Simulation summary

rev-vdW-DF2 predicts that a 3-atom Ir cluster on Si(100)-(2×1), with one OH and one H on each dimer, and every OH on the same side of the row (lowest form found, including any reaction with the surface) (remark: the same calculation in r2SCAN+rVV10 missed its lab check; an atom lies within the surface; it reacts with the surface, and a lower structure may well be missing) has an Eb/n relative to isolated adatoms (positive = attractive) of 0.83 eV, an energy per metal atom referenced to the bulk phase of the metal of 0.71 eV and a per-atom atomization energy of the supported cluster, to free atoms and the bare surface of 7.00 eV.
r2SCAN+rVV10 predicts that Fe_2 cluster on the clean TiN(100) surface (lowest-energy structure found, unreacted with the surface) (remark: this method missed its lab check) has an Eb/n relative to isolated adatoms (positive = attractive) of 0.29 eV, a reaction energy for cluster(N) → cluster(N−1) + isolated adatom, all adsorbed of 0.58 eV, an energy per metal atom referenced to the bulk phase of the metal of 2.01 eV and a per-atom atomization energy of the supported cluster, to free atoms and the bare surface of 2.88 eV.